Within DFT-r2SCAN, N substituting for O near the interface of SiO2 on Si3N4 (2-coordinated site (all Si) in amorphous Si3N4, 0.3 Å away from interface 2) (remark: one site in one model; one charge is only metastable; the glass itself may hold the carrier; the same calculation in HSE06 missed its lab check) is found to have a (+1/0) charge transition level above the a-Si3N4 VBM of -0.36 eV.
Within DFT-r2SCAN, interstitial-type H defect near the boundary of non-crystalline Al2O3 on non-crystalline Si3N4 (depth of 3.8 Å in amorphous Si3N4 from interface 2, 1 N neighbor(s) in charge state +1, 1 Si neighbor(s) in charge state -1) (remark: one site in one model; a metastable level in HSE06; its rebonding leaves an atom further out short of a bond; the H stays a proton, with its electrons on the stack's own atoms; the same calculation in HSE06 missed its lab check) is found to have a (+1/0) charge transition level above the a-Si3N4 VBM of 2.49 eV.